| formula | symmetry | case | theory | result |
|---|---|---|---|---|
| HfZr3S8 | P-42m | at 3 GPa | GGA-PBE | a-axis lattice constant 6.216 Å; unit-cell parameter c 6.221 Å; crystallographic density Dx 4.896 g/cm^3; mean nearest-neighbour distance 2.528 Å; shortest bond length from S to its first coordination sphere 2.447 Å; longest S–neighbour distance in the first coordination sphere 2.591 Å |
| GeSi3O8 | Cmmm | - | GGA-PBEsol | a-axis lattice constant 6.010 Å; b lattice parameter 6.051 Å; unit-cell parameter c 5.493 Å; crystallographic density Dx 4.736 g/cm^3; mean nearest-neighbour distance 1.789 Å |
| HfSiC2 | R3m | biaxially strained by +3% in the (0001) plane | GGA-PBEsol | a-axis lattice constant 3.381 Å; unit-cell parameter c 65.52 Å; crystallographic density Dx 7.085 g/cm^3; mean nearest-neighbour distance 1.987 Å; shortest bond length from Hf to its first coordination sphere 2.104 Å; longest Hf–neighbour distance in the first coordination sphere 2.202 Å |
| Hf4CN3 | Pmmm | at 3 GPa | GGA-PBEsol | a-axis lattice constant 3.195 Å; b lattice parameter 4.506 Å; unit-cell parameter c 12.77 Å; crystallographic density Dx 13.87 g/cm^3; mean nearest-neighbour distance 2.246 Å; mean distance between the hafnium site and the 6 closest atoms 2.257 Å |
| GeSi7C8 | P3m1 | +1% uniaxial strain along [0001] | r²SCAN | a-axis lattice constant 3.094 Å; unit-cell parameter c 20.48 Å; crystallographic density Dx 3.572 g/cm^3; mean nearest-neighbour distance 1.896 Å; shortest bond length from Ge to its first coordination sphere 1.926 Å; longest Ge–neighbour distance in the first coordination sphere 2.008 Å |
| ordered AlSe0.625S0.375 | Pm | biaxially strained by +2.4% in the (001) plane | PBE+D3(BJ) | a-axis lattice constant 6.487 Å; b lattice parameter 3.749 Å; unit-cell parameter c 15.98 Å; crystallographic density Dx 3.020 g/cm^3; mean nearest-neighbour distance 2.399 Å; shortest bond length from Al to its first coordination sphere 2.346 Å |
| ordered Cs1.5K0.5MnF6 | P-4m2 | - | PBE+U | a-axis lattice constant 6.364 Å; unit-cell parameter c 8.974 Å |
| MnZnO2 | Pmc21 | biaxially strained by -2% in the (001) plane | GGA-PBE | a-axis lattice constant 3.270 Å; b lattice parameter 5.673 Å; unit-cell parameter c 5.510 Å; crystallographic density Dx 4.949 g/cm^3; mean nearest-neighbour distance 2.012 Å; shortest bond length from O to its first coordination sphere 1.999 Å |